Task: estimate the PBEsol on HSE06 geometries result for a Si dopant on an Al site in sapphire (alumina) (charge 0, spin 1/2, about C3 symmetry, nucleus: Al with 6 O at 1.84 to 1.98 Å, 3.37 Å from the atom with the most spin, mean of 3 alike) (remark: this charge is never the stable one).
Answer: aluminum-27 nuclear quadrupole coupling eQV_zz/h 2.54 MHz and Voronoi spin population of the atom 0.005 electrons

Q: What does PBEsol on HSE06 geometries give for a pair made of a B dopant on an Al site and an Al vacancy in wurtzite aluminum nitride (charge -2, spin 1/2, about C1 symmetry, nucleus: Al with 4 N at 1.87 to 1.92 Å, 4.29 Å from the atom with the most spin)?
A: The aluminum-27 nuclear quadrupole coupling eQV_zz/h is 2.26 MHz and the Voronoi spin population of the atom is 0.011 electrons.